Relaxed structures from a DFT study of these cases:
- the reaction C3H9OSi* + H2 → C3H10OSi + H* at a full inhibitor layer of (dimethylamino)trimethylsilane (bound by SiMe3(NMe2) + H* → SiC3H9* + C2H7N; 2.8 per nm²) on wurtzite CoO(0001) with 5.7 bridging OH per nm² (a model of cobalt's native oxide)
- the reaction C3H9Si* + H2 → C3H10Si + H* at a full inhibitor layer of (dimethylamino)trimethylsilane (bound by SiMe3(NMe2) + H* → SiC3H9* + C2H7N; 2.8 per nm²) on wurtzite CoO(0001) with 5.7 bridging OH per nm² (a model of cobalt's native oxide)

They can include metastable forms and reference structures, such as a clean host or a free molecule. Learned potentials proposed many of the starting structures, and made any amorphous part.

A slab (C12Co48H50O56Si4), relaxed in r2SCAN+rVV10 with the first 40 atoms held:
170
Lattice="12.7368 0 0 -6.3684 11.0304 0 0 0 27.5" pbc="T T F"
H 1.754 0.906 6
H 8.122 0.905 6.001
H 0.161 3.662 6
H 6.529 3.664 6.001
H -1.429 6.42 6.001
H 4.937 6.42 6
H -3.023 9.176 6.001
H 3.343 9.177 6.001
O 1.616 0.841 6.953
O 7.983 0.842 6.953
O 4.662 0.851 7.036
O 11.029 0.853 7.035
O 0.023 3.599 6.952
O 3.07 3.609 7.035
O 6.391 3.6 6.953
O 9.437 3.61 7.036
O -1.568 6.356 6.953
O 1.477 6.366 7.035
O 4.799 6.357 6.953
O 7.845 6.368 7.035
O -3.161 9.113 6.953
O -0.115 9.124 7.035
O 3.206 9.114 6.953
O 6.253 9.125 7.036
Co -0.131 1.685 7.573
Co 6.237 1.686 7.574
Co -1.722 4.443 7.574
Co 4.645 4.444 7.574
Co -3.314 7.199 7.574
Co 3.053 7.201 7.574
Co -4.906 9.958 7.574
Co 1.461 9.959 7.574
Co 3.227 1.888 7.74
Co 9.595 1.89 7.74
Co 1.635 4.645 7.739
Co 8.002 4.647 7.74
Co 0.044 7.403 7.741
Co 6.411 7.405 7.739
Co -1.549 10.16 7.74
Co 4.818 10.162 7.739
O -0.057 1.823 9.519
O 6.314 1.823 9.519
O -1.641 4.59 9.512
O 4.727 4.582 9.516
O -3.238 7.342 9.518
O 3.132 7.341 9.518
O -4.824 10.1 9.514
O 1.545 10.098 9.516
O 3.219 1.862 9.703
O 9.582 1.867 9.699
O 1.625 4.622 9.7
O 7.984 4.623 9.701
O 0.039 7.379 9.702
O 6.403 7.379 9.701
O -1.562 10.136 9.704
O 4.807 10.137 9.702
Co 1.563 0.921 10.111
Co 7.931 0.92 10.111
Co -0.029 3.679 10.109
Co 6.338 3.674 10.124
Co -1.618 6.443 10.107
Co 4.75 6.436 10.107
Co -3.213 9.194 10.121
Co 3.159 9.193 10.122
Co 4.786 0.936 10.421
Co 11.145 0.938 10.42
Co 3.194 3.697 10.414
Co 9.562 3.704 10.404
Co 1.605 6.452 10.419
Co 7.97 6.454 10.416
Co 0.012 9.214 10.414
Co 6.379 9.214 10.413
O 1.572 0.846 12.032
O 7.949 0.848 12.033
O -0.028 3.619 12.03
O 6.336 3.584 12.045
O -1.608 6.38 12.027
O 4.764 6.364 12.028
O -3.211 9.11 12.043
O 3.162 9.108 12.043
O 4.764 0.898 12.414
O 11.119 0.915 12.404
O 3.186 3.678 12.391
O 9.556 3.695 12.378
O 1.585 6.42 12.409
O 7.951 6.415 12.406
O 0.007 9.198 12.39
O 6.377 9.187 12.387
Co 0.056 1.836 12.704
Co 6.432 1.802 12.74
Co -1.528 4.608 12.723
Co 4.842 4.592 12.727
Co -3.127 7.328 12.739
Co 3.252 7.324 12.737
Co -4.706 10.103 12.735
Co 1.667 10.108 12.733
Co 3.05 1.763 13.034
Co 9.427 1.779 13.01
Co 1.452 4.528 13.042
Co 7.816 4.524 13.037
Co -0.124 7.283 13.032
Co 6.244 7.279 13.028
Co -1.733 10.038 13.041
Co 4.632 10.023 13.065
O 1.416 2.619 14.063
O 7.81 2.621 14.057
O -1.763 8.14 14.062
O 4.616 8.119 14.076
O -0.223 5.34 14.186
O 6.15 5.332 14.183
O 2.962 10.806 14.222
O -3.422 10.857 14.203
H 6.226 10.785 14.606
H 11.964 0.08 14.855
H 1.332 2.487 15.011
H 7.724 2.488 15.004
H -1.852 8.012 15.01
H 4.524 7.975 15.021
H 5.406 2.488 15.231
H 0.674 8.868 15.223
H -0.922 2.49 15.286
H 10.302 3.393 15.342
H 2.183 7.955 15.283
H -4.131 8.068 15.35
H 3.914 3.419 15.362
H 7.122 8.982 15.592
Si -0.527 4.928 15.745
Si 5.852 4.912 15.74
C -1.45 3.29 15.814
C 4.912 3.284 15.797
C 1.622 8.763 15.765
Si 2.568 10.388 15.758
Si -3.624 10.48 15.788
C -4.584 8.869 15.943
H 6.943 0.839 15.972
H -2.564 6.325 16.061
H 3.824 6.323 16.092
H -1.224 9.778 16.093
H 1.84 4.244 16.218
H 8.221 4.218 16.215
H 0.797 0.944 16.384
H 4.822 9.529 16.525
C 7.84 0.646 16.565
C -1.625 6.183 16.603
C 4.769 6.166 16.62
C 1.813 0.771 16.744
H 8.379 1.586 16.719
H 2.361 1.719 16.733
C 1.073 4.841 16.717
C 7.454 4.818 16.708
H 5.279 7.126 16.742
H -1.126 7.15 16.717
C -1.969 10.342 16.657
H 4.81 0.31 16.822
H 4.779 2.935 16.826
H -1.613 2.966 16.848
H 1.482 5.847 16.845
H 7.864 5.825 16.83
H 1.384 8.446 16.786
C 4.07 10.239 16.875
H 10.933 0.177 16.991
H -4.627 8.532 16.984
H 7.505 0.302 17.548
H -1.886 5.836 17.607
H 4.516 5.808 17.622
H -2.077 9.867 17.637
H 0.916 4.419 17.714
H 7.295 4.405 17.708
H 1.732 0.467 17.793
H 3.752 9.916 17.871

A slab (C12Co48H50O56Si4), relaxed in r2SCAN+rVV10 with the first 40 atoms held:
170
Lattice="12.7368 0 0 -6.3684 11.0304 0 0 0 27.5" pbc="T T F"
H 1.754 0.906 6
H 8.122 0.905 6.001
H 0.161 3.662 6
H 6.529 3.664 6.001
H -1.429 6.42 6.001
H 4.937 6.42 6
H -3.023 9.176 6.001
H 3.343 9.177 6.001
O 1.616 0.841 6.953
O 7.983 0.842 6.953
O 4.662 0.851 7.036
O 11.029 0.853 7.035
O 0.023 3.599 6.952
O 3.07 3.609 7.035
O 6.391 3.6 6.953
O 9.437 3.61 7.036
O -1.568 6.356 6.953
O 1.477 6.366 7.035
O 4.799 6.357 6.953
O 7.845 6.368 7.035
O -3.161 9.113 6.953
O -0.115 9.124 7.035
O 3.206 9.114 6.953
O 6.253 9.125 7.036
Co -0.131 1.685 7.573
Co 6.237 1.686 7.574
Co -1.722 4.443 7.574
Co 4.645 4.444 7.574
Co -3.314 7.199 7.574
Co 3.053 7.201 7.574
Co -4.906 9.958 7.574
Co 1.461 9.959 7.574
Co 3.227 1.888 7.74
Co 9.595 1.89 7.74
Co 1.635 4.645 7.739
Co 8.002 4.647 7.74
Co 0.044 7.403 7.741
Co 6.411 7.405 7.739
Co -1.549 10.16 7.74
Co 4.818 10.162 7.739
O -0.056 1.825 9.519
O 6.313 1.823 9.52
O -1.642 4.59 9.512
O 4.727 4.585 9.515
O -3.238 7.342 9.518
O 3.131 7.343 9.519
O -4.822 10.102 9.513
O 1.547 10.099 9.516
O 3.219 1.865 9.703
O 9.582 1.868 9.699
O 1.624 4.625 9.7
O 7.983 4.624 9.701
O 0.04 7.381 9.702
O 6.403 7.38 9.7
O -1.561 10.138 9.703
O 4.808 10.14 9.702
Co 1.564 0.923 10.111
Co 7.932 0.92 10.108
Co -0.028 3.68 10.108
Co 6.337 3.676 10.12
Co -1.616 6.443 10.106
Co 4.749 6.439 10.107
Co -3.211 9.195 10.12
Co 3.16 9.196 10.125
Co 4.784 0.938 10.422
Co 11.146 0.94 10.421
Co 3.193 3.7 10.413
Co 9.56 3.703 10.404
Co 1.604 6.454 10.422
Co 7.969 6.454 10.417
Co 0.012 9.216 10.414
Co 6.381 9.216 10.41
O 1.574 0.843 12.032
O 7.951 0.848 12.03
O -0.024 3.619 12.029
O 6.337 3.583 12.042
O -1.603 6.376 12.027
O 4.766 6.363 12.027
O -3.208 9.107 12.041
O 3.166 9.112 12.046
O 4.765 0.899 12.416
O 11.123 0.917 12.406
O 3.187 3.68 12.389
O 9.555 3.695 12.376
O 1.591 6.423 12.414
O 7.957 6.415 12.408
O 0.01 9.202 12.389
O 6.381 9.187 12.383
Co 0.06 1.837 12.706
Co 6.434 1.802 12.737
Co -1.526 4.605 12.721
Co 4.843 4.592 12.723
Co -3.12 7.327 12.737
Co 3.258 7.327 12.738
Co -4.701 10.1 12.733
Co 1.669 10.111 12.736
Co 3.049 1.766 13.026
Co 9.428 1.782 13.005
Co 1.453 4.53 13.048
Co 7.813 4.522 13.038
Co -0.121 7.286 13.028
Co 6.249 7.28 13.021
Co -1.734 10.038 13.045
Co 4.637 10.022 13.072
O 1.421 2.62 14.065
O 7.813 2.622 14.057
O -1.754 8.14 14.062
O 4.628 8.122 14.08
O -0.218 5.339 14.184
O 6.154 5.332 14.181
O -3.417 10.85 14.203
O 2.962 10.812 14.223
H 6.181 10.72 14.644
H 11.959 0.138 14.774
H 1.335 2.484 15.012
H 7.727 2.486 15.003
H -1.845 8.007 15.009
H 4.533 7.971 15.024
H 5.402 2.489 15.233
H 0.677 8.879 15.242
H -0.912 2.488 15.31
H 10.313 3.394 15.329
H 2.187 7.967 15.285
H -4.127 8.054 15.347
H 3.913 3.428 15.354
H 7.123 8.965 15.577
Si -0.524 4.934 15.743
Si 5.857 4.912 15.738
C -1.447 3.297 15.818
C 4.908 3.29 15.794
C 1.63 8.773 15.775
Si 2.575 10.399 15.762
Si -3.627 10.47 15.786
C -4.585 8.856 15.936
H 6.947 0.846 15.982
H -2.564 6.328 16.05
H 3.834 6.329 16.102
H -1.234 9.752 16.117
H 1.833 4.229 16.245
H 8.237 4.239 16.183
H 0.789 0.932 16.365
H 4.827 9.536 16.525
C 7.848 0.657 16.571
C -1.626 6.19 16.595
C 4.784 6.171 16.621
C 1.8 0.756 16.739
H 8.386 1.6 16.718
H 2.349 1.703 16.739
C 7.461 4.807 16.702
C 1.072 4.852 16.72
H 5.299 7.13 16.734
H -1.131 7.159 16.71
C -1.978 10.333 16.666
H 4.809 0.302 16.812
H 4.768 2.943 16.823
H 1.493 5.857 16.818
H 1.402 8.453 16.797
H -1.625 2.989 16.853
H 7.856 5.814 16.863
C 4.081 10.254 16.873
H 10.951 0.19 16.975
H -4.635 8.52 16.976
H 7.521 0.317 17.557
H -1.89 5.843 17.599
H 4.541 5.819 17.628
H 7.312 4.351 17.685
H 0.906 4.466 17.73
H -2.094 9.881 17.655
H 1.702 0.446 17.784
H 3.768 9.943 17.874

A slab (C12Co48H48O56Si4), relaxed in r2SCAN+rVV10 with the first 40 atoms held:
168
Lattice="12.7368 0 0 -6.3684 11.0304 0 0 0 27.5" pbc="T T F"
H 1.754 0.906 6
H 8.122 0.905 6.001
H 0.161 3.662 6
H 6.529 3.664 6.001
H -1.429 6.42 6.001
H 4.937 6.42 6
H -3.023 9.176 6.001
H 3.343 9.177 6.001
O 1.616 0.841 6.953
O 7.983 0.842 6.953
O 4.662 0.851 7.036
O 11.029 0.853 7.035
O 0.023 3.599 6.952
O 3.07 3.609 7.035
O 6.391 3.6 6.953
O 9.437 3.61 7.036
O -1.568 6.356 6.953
O 1.477 6.366 7.035
O 4.799 6.357 6.953
O 7.845 6.368 7.035
O -3.161 9.113 6.953
O -0.115 9.124 7.035
O 3.206 9.114 6.953
O 6.253 9.125 7.036
Co -0.131 1.685 7.573
Co 6.237 1.686 7.574
Co -1.722 4.443 7.574
Co 4.645 4.444 7.574
Co -3.314 7.199 7.574
Co 3.053 7.201 7.574
Co -4.906 9.958 7.574
Co 1.461 9.959 7.574
Co 3.227 1.888 7.74
Co 9.595 1.89 7.74
Co 1.635 4.645 7.739
Co 8.002 4.647 7.74
Co 0.044 7.403 7.741
Co 6.411 7.405 7.739
Co -1.549 10.16 7.74
Co 4.818 10.162 7.739
O -0.054 1.828 9.517
O 6.314 1.829 9.517
O -1.641 4.589 9.514
O 4.727 4.59 9.515
O -3.239 7.343 9.517
O 3.13 7.344 9.518
O -4.825 10.104 9.514
O 1.542 10.104 9.515
O 3.221 1.867 9.701
O 9.589 1.867 9.701
O 1.619 4.622 9.702
O 7.988 4.623 9.702
O 0.037 7.381 9.702
O 6.405 7.382 9.701
O -1.565 10.137 9.702
O 4.803 10.138 9.702
Co 1.565 0.927 10.107
Co 7.933 0.927 10.107
Co -0.031 3.679 10.122
Co 6.337 3.681 10.121
Co -1.619 6.442 10.107
Co 4.749 6.442 10.107
Co -3.215 9.195 10.122
Co 3.153 9.196 10.122
Co 4.787 0.939 10.417
Co 11.155 0.939 10.418
Co 3.194 3.702 10.411
Co 9.563 3.702 10.411
Co 1.603 6.453 10.418
Co 7.971 6.454 10.418
Co 0.01 9.217 10.412
Co 6.378 9.217 10.41
O 1.575 0.862 12.027
O 7.943 0.862 12.027
O -0.039 3.595 12.043
O 6.33 3.595 12.042
O -1.609 6.377 12.027
O 4.759 6.378 12.028
O -3.223 9.11 12.043
O 3.145 9.111 12.043
O 4.764 0.901 12.406
O 11.132 0.901 12.408
O 3.186 3.685 12.386
O 9.554 3.685 12.387
O 1.58 6.416 12.407
O 7.948 6.416 12.408
O 0.001 9.2 12.387
O 6.369 9.201 12.386
Co 0.056 1.813 12.737
Co 6.425 1.813 12.735
Co -1.531 4.605 12.725
Co 4.837 4.605 12.725
Co -3.127 7.327 12.737
Co 3.241 7.329 12.736
Co -4.716 10.12 12.723
Co 1.652 10.12 12.725
Co 3.056 1.771 13.029
Co 9.424 1.771 13.031
Co 1.444 4.525 13.04
Co 7.812 4.525 13.04
Co -0.128 7.286 13.03
Co 6.24 7.287 13.03
Co -1.741 10.04 13.039
Co 4.628 10.041 13.04
O 1.422 2.63 14.06
O 7.789 2.63 14.06
O -1.762 8.145 14.061
O 4.606 8.146 14.061
O -0.228 5.347 14.184
O 6.14 5.345 14.184
O -3.412 10.861 14.183
O 2.954 10.862 14.184
H 1.332 2.508 15.008
H 7.697 2.507 15.008
H -1.853 8.022 15.009
H 4.514 8.023 15.009
H -0.962 2.502 15.265
H 5.406 2.499 15.265
H 10.276 3.427 15.35
H -4.146 8.012 15.261
H 2.227 8.016 15.273
H 0.726 8.938 15.348
H 7.092 8.937 15.343
H 3.907 3.425 15.351
Si -0.534 4.936 15.742
Si 5.834 4.933 15.742
Si -3.72 10.447 15.741
Si 2.648 10.452 15.743
C -1.471 3.306 15.807
C 4.897 3.303 15.807
C -4.656 8.816 15.801
C 1.714 8.821 15.809
H 0.62 0.825 16.06
H 6.984 0.828 16.067
H -2.562 6.346 16.073
H 3.805 6.342 16.069
H 1.833 4.24 16.221
H 8.202 4.24 16.222
H 5.008 9.743 16.24
H -1.347 9.772 16.21
C 1.557 0.675 16.602
C 7.925 0.681 16.604
C -1.619 6.197 16.607
C 4.746 6.193 16.605
H 2.063 1.638 16.722
H 8.43 1.646 16.717
C 1.066 4.842 16.714
C 7.434 4.841 16.714
H -1.113 7.161 16.719
H 5.252 7.157 16.719
C -2.122 10.352 16.716
C 4.246 10.365 16.717
H 11.036 0.339 16.815
H -1.624 2.974 16.839
H 4.745 2.971 16.839
H 1.479 5.847 16.836
H 7.845 5.847 16.836
H -4.811 8.484 16.833
H 1.558 8.492 16.842
H 4.646 0.329 16.863
H 1.293 0.324 17.604
H 7.668 0.335 17.609
H 4.488 5.846 17.61
H -1.874 5.85 17.613
H 0.906 4.429 17.714
H 7.274 4.428 17.714
H -2.279 9.912 17.705
H 4.081 9.978 17.726

A slab (C9Co48H40O56Si3), relaxed in r2SCAN+rVV10 with the first 40 atoms held:
156
Lattice="12.7368 0 0 -6.3684 11.0304 0 0 0 27.5" pbc="T T F"
H 1.754 0.906 6
H 8.122 0.905 6.001
H 0.161 3.662 6
H 6.529 3.664 6.001
H -1.429 6.42 6.001
H 4.937 6.42 6
H -3.023 9.176 6.001
H 3.343 9.177 6.001
O 1.616 0.841 6.953
O 7.983 0.842 6.953
O 4.662 0.851 7.036
O 11.029 0.853 7.035
O 0.023 3.599 6.952
O 3.07 3.609 7.035
O 6.391 3.6 6.953
O 9.437 3.61 7.036
O -1.568 6.356 6.953
O 1.477 6.366 7.035
O 4.799 6.357 6.953
O 7.845 6.368 7.035
O -3.161 9.113 6.953
O -0.115 9.124 7.035
O 3.206 9.114 6.953
O 6.253 9.125 7.036
Co -0.131 1.685 7.573
Co 6.237 1.686 7.574
Co -1.722 4.443 7.574
Co 4.645 4.444 7.574
Co -3.314 7.199 7.574
Co 3.053 7.201 7.574
Co -4.906 9.958 7.574
Co 1.461 9.959 7.574
Co 3.227 1.888 7.74
Co 9.595 1.89 7.74
Co 1.635 4.645 7.739
Co 8.002 4.647 7.74
Co 0.044 7.403 7.741
Co 6.411 7.405 7.739
Co -1.549 10.16 7.74
Co 4.818 10.162 7.739
O -0.084 1.802 9.529
O 6.317 1.828 9.522
O -1.63 4.584 9.504
O 4.721 4.598 9.527
O -3.248 7.372 9.523
O 3.119 7.378 9.539
O -4.797 10.11 9.509
O 1.536 10.113 9.503
O 3.209 1.871 9.697
O 9.582 1.861 9.708
O 1.619 4.603 9.704
O 7.956 4.631 9.697
O 0.037 7.303 9.671
O 6.381 7.36 9.695
O 4.771 10.114 9.725
O -1.594 10.157 9.679
Co 1.562 0.931 10.112
Co 7.917 0.917 10.132
Co -0.031 3.663 10.123
Co -1.642 6.438 10.098
Co 4.721 6.447 10.139
Co 6.32 3.669 10.151
Co -3.203 9.21 10.202
Co 3.098 9.211 10.203
Co -0.026 9.172 10.278
Co 6.402 9.208 10.345
Co 4.777 0.943 10.432
Co 11.133 0.92 10.427
Co 3.194 3.692 10.427
Co 9.551 3.723 10.351
Co 1.608 6.432 10.426
Co 7.968 6.466 10.41
O 1.537 0.888 12.027
O -0.055 3.586 12.042
O -1.657 6.355 12.011
O 8.009 0.823 12.054
O 6.336 3.573 12.08
O 4.713 6.445 12.075
O -3.145 9.198 12.126
O -0.066 9.009 12.175
O 3.019 9.271 12.169
O 9.528 3.772 12.326
O 6.458 9.195 12.317
O 4.746 0.939 12.381
O 3.202 3.691 12.408
O 1.619 6.4 12.421
O 7.963 6.462 12.396
O 11.072 0.88 12.492
Co -1.533 4.612 12.737
Co 4.845 4.637 12.707
Co 0.032 1.816 12.762
Co 6.443 1.771 12.785
Co 9.42 1.893 12.83
Co -3.107 7.384 12.751
Co 3.205 7.429 12.777
Co 4.725 9.981 12.833
Co 1.394 10.09 12.829
Co -4.664 10.174 12.77
Co 1.45 4.508 13.043
Co 7.801 4.564 13.02
Co -0.134 7.237 12.981
Co 6.263 7.313 13.028
Co 3.074 1.763 13.053
Co -1.591 10.029 13.197
O 1.399 2.629 14.059
O 7.893 2.593 14.079
O -1.704 8.078 14.089
O 4.634 8.302 14.055
O -0.232 5.315 14.177
O 6.173 5.392 14.163
O 0.113 10.546 14.248
O -3.454 10.977 14.235
H 6.598 0.206 14.907
H 1.338 2.518 15.011
H 7.916 2.524 15.037
H -1.764 7.944 15.036
H 4.511 8.292 15.007
H -0.934 2.499 15.288
H 5.524 2.543 15.317
H 3.987 3.404 15.278
H -4.135 8.133 15.266
H 10.307 3.419 15.417
H 7.084 9.026 15.425
Si -0.505 4.93 15.749
Si 5.842 4.998 15.723
C -1.429 3.298 15.848
C 4.952 3.345 15.796
C -4.646 8.91 15.846
Si -3.721 10.549 15.794
H 3.82 6.432 15.92
H -2.536 6.334 16.108
H 0.603 0.898 16.234
H 1.886 4.282 16.18
H -1.375 9.789 16.25
H 8.184 4.289 16.289
C 4.717 6.264 16.523
C -1.587 6.185 16.63
C 1.578 0.761 16.709
C 1.12 4.877 16.682
C 7.424 4.944 16.724
H 5.235 7.217 16.666
C -2.113 10.424 16.744
H 4.704 0.387 16.843
H 2.07 1.736 16.795
H 4.75 3.048 16.83
H 1.516 5.891 16.781
H 7.859 5.945 16.779
H -1.088 7.151 16.752
H -1.552 2.96 16.882
H -4.755 8.545 16.872
H 4.387 5.921 17.507
H -1.83 5.823 17.633
H 1.392 0.412 17.729
H 0.992 4.476 17.692
H 7.239 4.609 17.748
H -2.283 10.039 17.754

A slab (C9Co48H40O56Si3), relaxed in r2SCAN+rVV10 with the first 40 atoms held:
156
Lattice="12.7368 0 0 -6.3684 11.0304 0 0 0 27.5" pbc="T T F"
H 1.754 0.906 6
H 8.122 0.905 6.001
H 0.161 3.662 6
H 6.529 3.664 6.001
H -1.429 6.42 6.001
H 4.937 6.42 6
H -3.023 9.176 6.001
H 3.343 9.178 6.001
O 1.616 0.842 6.953
O 7.983 0.842 6.953
O 4.662 0.851 7.036
O 11.029 0.853 7.035
O 0.023 3.598 6.952
O 3.07 3.609 7.035
O 6.391 3.6 6.953
O 9.437 3.61 7.036
O -1.568 6.356 6.953
O 1.477 6.366 7.036
O 4.799 6.357 6.953
O 7.845 6.368 7.035
O -3.161 9.113 6.953
O -0.115 9.124 7.035
O 3.206 9.114 6.953
O 6.253 9.126 7.036
Co -0.131 1.685 7.573
Co 6.238 1.686 7.574
Co -1.722 4.443 7.574
Co 4.645 4.444 7.574
Co -3.314 7.199 7.574
Co 3.053 7.201 7.574
Co -4.906 9.958 7.574
Co 1.46 9.959 7.574
Co 3.228 1.888 7.74
Co 9.595 1.89 7.74
Co 1.635 4.645 7.739
Co 8.002 4.647 7.74
Co 0.044 7.403 7.741
Co 6.411 7.405 7.739
Co -1.55 10.16 7.74
Co 4.818 10.162 7.739
O -0.085 1.805 9.53
O 6.313 1.828 9.521
O -1.623 4.589 9.503
O 4.74 4.59 9.53
O -3.249 7.357 9.523
O 3.125 7.378 9.54
O -4.803 10.107 9.509
O 1.536 10.122 9.506
O 3.192 1.875 9.692
O 9.589 1.86 9.703
O 1.619 4.612 9.703
O 7.942 4.619 9.7
O 0.039 7.315 9.676
O 6.384 7.354 9.695
O 4.771 10.113 9.724
O -1.599 10.153 9.676
Co 1.555 0.927 10.115
Co 7.914 0.933 10.14
Co -0.027 3.664 10.124
Co -1.637 6.44 10.1
Co 4.725 6.438 10.141
Co 6.322 3.648 10.204
Co -3.208 9.199 10.184
Co 3.099 9.214 10.2
Co 9.551 3.723 10.336
Co -0.026 9.183 10.278
Co 6.398 9.201 10.344
Co 4.768 0.95 10.415
Co 11.133 0.919 10.429
Co 3.198 3.699 10.415
Co 1.611 6.44 10.427
Co 7.965 6.452 10.412
O 1.535 0.868 12.032
O 8.023 0.855 12.048
O -0.041 3.585 12.044
O -1.637 6.362 12.016
O 6.344 3.518 12.134
O 4.716 6.43 12.078
O -3.155 9.165 12.104
O -0.079 9.044 12.191
O 3.029 9.264 12.173
O 4.723 0.949 12.346
O 9.548 3.78 12.304
O 6.459 9.18 12.317
O 3.201 3.706 12.393
O 1.615 6.417 12.422
O 7.968 6.447 12.399
O 11.086 0.876 12.496
Co -1.52 4.612 12.732
Co 4.862 4.62 12.709
Co 0.042 1.814 12.768
Co 9.437 1.904 12.833
Co -3.103 7.368 12.754
Co 3.215 7.423 12.781
Co 4.734 9.979 12.837
Co 1.404 10.112 12.763
Co -4.661 10.151 12.762
Co 6.43 1.739 12.958
Co 3.073 1.778 13.015
Co 1.457 4.52 13.037
Co 7.821 4.549 13.033
Co -0.134 7.256 12.982
Co 6.268 7.299 13.03
Co -1.626 10.05 13.158
O 1.42 2.629 14.057
O 7.984 2.644 14.115
O -1.702 8.105 14.102
O 4.637 8.297 14.057
O 0.1 10.92 14.1
O -0.222 5.32 14.179
O 6.175 5.397 14.171
O -3.429 10.934 14.219
H 1.365 2.513 15.008
H -1.784 7.909 15.038
H 4.527 8.276 15.01
H 8.023 2.537 15.069
H 0.206 10.915 15.054
H -0.91 2.488 15.293
H 4.04 3.369 15.293
H -4.131 8.116 15.304
H 5.594 2.538 15.381
H 10.332 3.409 15.415
H 7.104 9.028 15.483
Si -0.484 4.923 15.749
Si 5.859 5.008 15.734
C -1.406 3.289 15.849
C 4.998 3.341 15.828
Si -3.683 10.534 15.785
H 3.821 6.422 15.928
C -4.619 8.906 15.884
H -2.521 6.316 16.13
H 0.665 0.906 16.226
H 1.912 4.288 16.163
H 8.213 4.344 16.291
H -1.369 9.698 16.251
C 4.72 6.265 16.531
C -1.565 6.173 16.64
H 4.806 0.362 16.71
C 1.644 0.772 16.696
C 1.143 4.87 16.677
C 7.445 4.988 16.728
H 5.23 7.223 16.671
C -2.055 10.415 16.708
H 2.144 1.743 16.759
H 1.534 5.886 16.787
H 7.863 5.997 16.778
H -1.068 7.141 16.754
H -1.531 2.956 16.884
H 4.785 3.065 16.866
H -4.712 8.557 16.918
H 4.395 5.923 17.518
H -1.795 5.814 17.647
H 1.464 0.441 17.723
H 1.022 4.455 17.681
H -2.209 10.119 17.749
H 7.272 4.654 17.755
